Zr2SSeTe2 (P3m1, trigonal) (+1% strain along [11-20], no Poisson relaxation) was studied in r2SCAN+D3(BJ), where its density of states within about 0.2 eV of the Fermi level equals 0.108 states/eV per atom, its energy relative to the unstrained cell equals 0.714 meV/atom and its uniaxial stress, positive in tension equals 0.901 GPa.